Compound & Case & Theory & Remark & ²H quadrupole coupling constant C_Q [MHz] & EFG tensor asymmetry \\
\hline
amorphous InGaZnO_x (In/Ga/Zn molar ratio 1/1/2) & H atom (neighbours Ga at 1.52 Å (which has 3 O), Zn at 2.08 Å (4 O); nearest O at 2.22 and 2.39 Å) at an O vacancy with one H 3.7 Å away (charge -1; as H on metal; the missing O was bonded to 2 Ga and 1 Zn; the metals nearest to the vacant site are Zn at 1.4 Å, In at 1.9 Å, Zn at 2.3 Å, Ga at 3.0 Å and Zn at 3.3 Å) & r²SCAN & such values missed their lab check, which had only other elements; a learned potential made the glass; metals trap two of the electrons, and in HSE06 such forms are almost never as stable as charge +1 & 0.087 & 0.20 \\
non-crystalline In-Ga oxide of metal composition In:Ga = 3:1 & H atom (of a hydroxyl; nearest O at 0.988 and 1.94 Å; its O has Ga at 1.97 Å (which has 5 O), In at 2.13 Å (4 O), In at 2.60 Å (6 O)) at interstitial H (charge +1; as a hydroxyl; nearest metals Ga at 2.5 Å, In at 2.6 Å, In at 2.9 Å, In at 3.0 Å and In at 3.1 Å) & HSE06 on r²SCAN geometries & such values missed their lab check, which had only other elements; a learned potential made the glass & 0.229 & 0.06 \\
non-crystalline In-Zn oxide of metal composition In:Zn = 1:2 & H atom (of a hydroxyl; nearest O at 1.031 and 1.48 Å; its O has Zn at 1.92 Å (which has 4 O), Zn at 2.02 Å (4 O), In at 2.34 Å (6 O)) at interstitial H (charge +1; as a hydroxyl; nearest metals Zn at 2.3 Å, Zn at 2.4 Å, Zn at 2.5 Å, In at 2.6 Å and Zn at 2.7 Å) & LAK on r²SCAN geometries & such values missed their lab check, which had only other elements; a learned potential made the glass; includes a lasting rearrangement of the glass & 0.122 & 0.03 \\
amorphous InGaZnO_x (In/Ga/Zn molar ratio 3/2/1) & H atom (of a hydroxyl; nearest O at 0.987 and 1.75 Å; its O has Ga at 1.93 Å (which has 5 O), In at 2.23 Å (6 O)) at interstitial H (charge +1; as a hydroxyl; nearest metals Ga at 2.4 Å, In at 2.6 Å, Ga at 2.7 Å, Ga at 3.1 Å and Ga at 3.2 Å) & LAK on r²SCAN geometries & such values missed their lab check, which had only other elements; a learned potential made the glass; includes a lasting rearrangement of the glass & 0.224 & 0.10 \\
amorphous InGaZnO4 (cooled at 3 K/ps) & H atom (neighbours In at 1.78 Å (which has 4 O); nearest O at 2.49 and 2.50 Å) at interstitial H (charge -1; as H on metal; nearest metals In at 1.8 Å, Zn at 2.5 Å, Ga at 2.9 Å, In at 3.1 Å and Ga at 3.1 Å) & LAK on r²SCAN geometries & such values missed their lab check, which had only other elements; a learned potential made the glass; usually not the lowest form at this charge; includes a lasting rearrangement of the glass & 0.055 & 0.08 \\
amorphous In2O3 & H atom (of a hydroxyl; nearest O at 1.004 and 1.67 Å; its O has In at 2.22 Å (which has 6 O), In at 2.24 Å (4 O), In at 2.46 Å (6 O)) at interstitial H (charge -1; as a hydroxyl; nearest metals In at 2.5 Å, In at 2.6 Å, In at 2.7 Å, In at 2.8 Å and In at 2.9 Å) & r²SCAN & such values missed their lab check, which had only other elements; a learned potential made the glass; it may ionize in a larger cell; metals trap two of the electrons, and in HSE06 such forms are almost never as stable as charge +1; includes a lasting rearrangement of the glass & 0.185 & 0.06 \\
amorphous In-Ga-Zn oxide (In:Ga:Zn = 2:1:1) & H atom (neighbours Zn at 1.61 Å (which has 3 O), Zn at 2.12 Å (5 O), In at 2.26 Å (5 O); nearest O at 2.52 and 2.61 Å) at an O vacancy with one H 2.1 Å away (charge -1; as H on metal; the missing O was bonded to 2 Ga and 1 Zn; the metals nearest to the vacant site are Ga at 1.6 Å, Zn at 1.9 Å, Ga at 1.9 Å, Ga at 2.7 Å and Zn at 3.4 Å) & r²SCAN & such values missed their lab check, which had only other elements; a learned potential made the glass; it may ionize in a larger cell; metals trap two of the electrons, and in HSE06 such forms are almost never as stable as charge +1 & 0.046 & 0.43 \\
amorphous In-Ga-Zn oxide (In:Ga:Zn = 2:1:2) & H atom (of a hydroxyl; nearest O at 0.978 and 2.03 Å; its O has Zn at 1.98 Å (which has 4 O), In at 2.31 Å (5 O), In at 2.49 Å (5 O)) at interstitial H (charge -1; as a hydroxyl; nearest metals Zn at 2.4 Å, In at 2.5 Å, Zn at 2.7 Å, In at 2.9 Å and In at 3.0 Å) & LAK on r²SCAN geometries & such values missed their lab check, which had only other elements; a learned potential made the glass; it may ionize in a larger cell; metals trap two of the electrons, and in HSE06 such forms are almost never as stable as charge +1 & 0.263 & 0.01 \\
amorphous InGaZnO_x (In/Ga/Zn molar ratio 3/1/2) & H atom (of a hydroxyl; nearest O at 0.972 and 2.18 Å; its O has Zn at 1.88 Å (which has 4 O), Zn at 1.97 Å (5 O)) at interstitial H (charge +1; as a hydroxyl; nearest metals Zn at 2.3 Å, Zn at 2.5 Å, Zn at 2.8 Å, Ga at 3.1 Å and Zn at 3.1 Å) & HSE06 on r²SCAN geometries & such values missed their lab check, which had only other elements; a learned potential made the glass & 0.281 & 0.05 \\
non-crystalline In-Ga oxide of metal composition In:Ga = 1:2 & H atom (of a hydroxyl; nearest O at 0.971 and 2.31 Å; its O has Ga at 1.92 Å (which has 5 O), In at 2.10 Å (5 O)) at interstitial H (charge +1; as a hydroxyl; nearest metals Ga at 2.4 Å, In at 2.6 Å, Ga at 3.1 Å, Ga at 3.2 Å and In at 3.2 Å) & HSE06 on r²SCAN geometries & such values missed their lab check, which had only other elements; a learned potential made the glass; includes a lasting rearrangement of the glass & 0.278 & 0.11 \\
amorphous In-Ga-Zn oxide (In:Ga:Zn = 2:1:3) & H atom (neighbours Zn at 1.55 Å (which has 3 O), Zn at 1.75 Å (4 O), Zn at 1.92 Å (4 O); nearest O at 2.13 and 2.72 Å) at interstitial H (charge -1; as H on metal; nearest metals Zn at 1.5 Å, Zn at 1.8 Å, Zn at 1.9 Å, Zn at 2.9 Å and Zn at 3.4 Å) & LAK on r²SCAN geometries & such values missed their lab check, which had only other elements; a learned potential made the glass; usually not the lowest form at this charge; includes a lasting rearrangement of the glass & 0.089 & 0.35 \\
amorphous InGaZnO_x (In/Ga/Zn molar ratio 5/1/6) & H atom (neighbours Zn at 1.81 Å (which has 3 O), In at 1.93 Å (5 O); nearest O at 2.76 and 2.79 Å) at an O vacancy holding one H (charge +1; as H on metal; the missing O was bonded to 2 In and 2 Zn; nearest metals Zn at 1.7 Å, In at 2.0 Å, In at 2.6 Å, Zn at 2.8 Å and Zn at 3.0 Å) & LAK on r²SCAN geometries & such values missed their lab check, which had only other elements; a learned potential made the glass & 0.059 & 0.23 \\
non-crystalline In-Zn oxide of metal composition In:Zn = 2:1 & H atom (neighbours Zn at 1.70 Å (which has 4 O), Zn at 1.74 Å (4 O), In at 2.39 Å (3 O); nearest O at 2.74 and 2.82 Å) at an O vacancy holding one H (charge -1; as H on metal; the missing O was bonded to 2 In and 1 Zn; nearest metals In at 1.4 Å, In at 2.0 Å, Zn at 3.1 Å, Zn at 3.2 Å and In at 3.7 Å) & LAK on r²SCAN geometries & such values missed their lab check, which had only other elements; a learned potential made the glass; metals trap two of the electrons, and in HSE06 such forms are almost never as stable as charge +1; includes a lasting rearrangement of the glass; the sign means little, as η is near 1 & -0.042 & 0.95 \\
non-crystalline Ga-Zn oxide of metal composition Ga:Zn = 2:1 & H atom (neighbours Ga at 1.61 Å (which has 2 O), Zn at 1.69 Å (3 O); nearest O at 2.41 and 2.44 Å) at an O vacancy with one H 2.2 Å away (charge -1; as H on metal; the missing O was bonded to 2 Ga and 1 Zn; the metals nearest to the vacant site are Ga at 1.2 Å, Zn at 1.9 Å, Ga at 2.4 Å, Ga at 2.7 Å and Zn at 3.1 Å) & HSE06 on r²SCAN geometries & such values missed their lab check, which had only other elements; a learned potential made the glass; metals trap two of the electrons & 0.093 & 0.31 \\
amorphous Ga-Zn oxide (Ga:Zn = 1:5) & H atom (neighbours Ga at 1.61 Å (which has 3 O), Zn at 1.76 Å (3 O); nearest O at 2.78 and 2.82 Å) at an O vacancy holding one H (charge +1; as H on metal; the missing O was bonded to 1 Ga and 3 Zn; nearest metals Ga at 1.8 Å, Zn at 2.1 Å, Zn at 2.6 Å, Zn at 2.8 Å and Ga at 3.2 Å) & LAK on r²SCAN geometries & such values missed their lab check, which had only other elements; a learned potential made the glass & 0.078 & 0.25 \\
non-crystalline Ga-Zn oxide of metal composition Ga:Zn = 1:1 & H atom (neighbours Ga at 1.60 Å (which has 3 O), Zn at 1.75 Å (3 O); nearest O at 2.67 and 2.68 Å) at interstitial H (charge -1; as H on metal; nearest metals Ga at 1.6 Å, Zn at 1.7 Å, Zn at 2.7 Å, Ga at 2.7 Å and Ga at 3.2 Å) & HSE06 on r²SCAN geometries & such values missed their lab check, which had only other elements; a learned potential made the glass; usually not the lowest form at this charge; includes a lasting rearrangement of the glass & 0.095 & 0.12 \\